AMSET without the carriers' screening of phonons (r²SCAN's bands fitted to HSE06's, with spin-orbit coupling) predicts that Tl2SiTe3 (space group P21/c) (temperature: 600, bands: hse06, carriers: electrons, doping: 19) has a μn at 600 K from AMSET of 14 cm² V⁻¹ s⁻¹, a μe (AMSET, 600 K, second-best axis) of 13 cm² V⁻¹ s⁻¹, a relative contribution of polar optical phonons to electron scattering in the pure crystal at 600 K of 95 %, a Fröhlich scattering rate for electrons in the pristine material at 600 K of 185.7 per ps, an electron drift mobility μ computed using AMSET at a carrier density of 10¹⁹ cm⁻³ and 600 K of 13 cm² V⁻¹ s⁻¹ and an electrical conductivity at an electron concentration of 10¹⁹ cm⁻³ and 600 K (AMSET) of 21 S/cm.
AMSET without the carriers' screening of phonons (r²SCAN's bands fitted to HSE06's, with spin-orbit coupling) gives CuAu2NbTeSe3 (space group No. 8) (temperature: 600, bands: hse06, carriers: electrons, doping: 19) a μn at 600 K from AMSET of 23 cm² V⁻¹ s⁻¹, a μe (AMSET, 600 K, second-best axis) of 20 cm² V⁻¹ s⁻¹, a relative contribution of polar optical phonons to electron scattering in the pure crystal at 600 K of 76 %, a Fröhlich scattering rate for electrons in the pristine material at 600 K of 44.9 per ps, an electron drift mobility μ computed using AMSET at a carrier density of 10¹⁹ cm⁻³ and 600 K of 15 cm² V⁻¹ s⁻¹ and an electrical conductivity at an electron concentration of 10¹⁹ cm⁻³ and 600 K (AMSET) of 24 S/cm.
AMSET without the carriers' screening of phonons (r²SCAN's bands fitted to HSE06's, with spin-orbit coupling) predicts that KSnSb (space group R3m) (temperature: 600, bands: hse06, carriers: electrons, doping: 19) has a μn at 600 K from AMSET of 110 cm² V⁻¹ s⁻¹, a μe (AMSET, 600 K, second-best axis) of 141 cm² V⁻¹ s⁻¹, a relative contribution of polar optical phonons to electron scattering in the pure crystal at 600 K of 82 %, a Fröhlich scattering rate for electrons in the pristine material at 600 K of 49.7 per ps, an electron drift mobility μ computed using AMSET at a carrier density of 10¹⁹ cm⁻³ and 600 K of 89 cm² V⁻¹ s⁻¹ and an electrical conductivity at an electron concentration of 10¹⁹ cm⁻³ and 600 K (AMSET) of 143 S/cm.
AMSET without the carriers' screening of phonons (r²SCAN's bands fitted to HSE06's, with spin-orbit coupling) gives GeSiTe3 (space group P-3) (temperature: 600, bands: hse06, carriers: electrons, doping: 19) a μn at 600 K from AMSET of 170 cm² V⁻¹ s⁻¹, a μe (AMSET, 600 K, second-best axis) of 181 cm² V⁻¹ s⁻¹, a relative contribution of polar optical phonons to electron scattering in the pure crystal at 600 K of 86 %, a Fröhlich scattering rate for electrons in the pristine material at 600 K of 22.2 per ps, an electron drift mobility μ computed using AMSET at a carrier density of 10¹⁹ cm⁻³ and 600 K of 99 cm² V⁻¹ s⁻¹ and an electrical conductivity at an electron concentration of 10¹⁹ cm⁻³ and 600 K (AMSET) of 159 S/cm.